First-principles data

Task: estimate the DFT (r2SCAN) result for W (Im-3m, no. 229) (under isotropic tensile stress).
Answer: minimum phonon frequency over q-points commensurate with a small supercell at an average linear strain of 8% (excluding acoustic modes at Γ, imaginary given as negative) 1.59 THz and minimum phonon frequency over q-points commensurate with a small supercell at an average linear strain of 10% (excluding acoustic modes at Γ, imaginary given as negative) 0.39 THz